Calculated properties

[TASK] interstitial H near the interface of amorphous ZrO2 on amorphous Al2O3, 2.7 Å into the amorphous Al2O3 from interface 1, bonded to 1 O at charge +1, bonded to 1 Al at charge -1 (remark: one site in one model; a metastable level in HSE06; the same calculation in HSE06 missed its lab check): transition level above valence band of amorphous ZrO2 (0/-1) = 1.91 eV